silver(II) hexafluoroantimonate (AgSb2F12) (P-1, triclinic) by HSEsol+SOC → calculated energy gap 0.00 eV